Simulation summary

monoclinic HfO2 (space group P21/c), Br on O's site, on the O site with 3 Hf neighbours at a mean 2.08 Å, net spin 0 μB at charge +5 and 1 μB at charge +4 by HSE06 (remark: it has rearranged away from the named sites; one charge is never the lowest (negative U); an unsure charge correction; from an extrapolated curve; such values missed their lab check) => lattice relaxation energy in charge state +5, starting from the relaxed structure of charge state +4 1.90 eV, electron–phonon coupling strength (Huang–Rhys factor) in charge state +5, from the geometry of charge state +4 33